Computed values

AM05 predicts that Pb2BiTaO6 (space group P4/mmm) has a calculated energy band gap of 0.0 eV.
RPBE gives orthorhombic InS (space group Pnma) a N(E) within ~0.2 eV of E_F of 0.212 states/eV per atom.
PBEsol+U predicts that monoclinic TiYTa2O8 (space group C2) has an electron band mass of 1.47 m0.
PBEsol gives rhombohedral MgZnO2 (space group R-3m) (-4.5% biaxial (0001) strain at constant perpendicular cell length) an avg. NN distance r_NN of 2.045 Å, a min. Zn–1NN distance of 2.084 Å and a maximum distance from Zn to its first-shell neighbors of 2.084 Å.